Computed values

| compound | space group | case | theory | remark | A<sub>iso</sub>(¹⁷⁷Hf) [MHz] | axial part (A∥ − A<sub>iso</sub>)/2 of the ¹⁷⁷Hf hyperfine tensor [MHz] |
|---|---|---|---|---|---|---|
| monoclinic HfO<sub>2</sub> | - | complex formed by a Nb-for-Hf substitution and a vacancy on the O sublattice, charge +2, spin 1/2, on the O site with 3 Hf at a mean 2.08 Å, about C1 symmetry, nucleus: Hf with 7 O at 2.04 to 2.30 Å, 3.48 Å from the atom with the most spin | DD-PBE0 on HSE06 geometries | hardly checked against measurements for such a metal; the isotropic part lacks core polarization | 20.2 | 0.86 |
| ordered Hf<sub>0.5</sub>Zr<sub>0.5</sub>O<sub>2</sub> | Pc | complex formed by a La-for-Hf substitution and a vacancy on the O sublattice, polar orthorhombic phase, Hf and Zr in alternate (001) planes, charge -2, spin 1/2, on the O site with 2 Hf and 1 Zr at a mean 2.11 Å, about C1 symmetry, nucleus: Hf with 6 O at 2.06 to 2.27 Å, 3.36 Å from the atom with the most spin | PBEsol on HSE06 geometries | hardly checked against measurements for such a metal; the isotropic part lacks core polarization | -14.2 | 2.11 |
| HfSiO4 | I41/amd | Ti on Hf's site next to a vacancy of Hf, charge -1, spin 1/2, about C1 symmetry, nucleus: Hf with 8 O at 1.97 to 2.36 Å, 2.36 Å from the atom with the most spin | PBEsol on HSE06 geometries | this charge is never the stable one; the isotropic part lacks core polarization | -11.2 | -0.48 |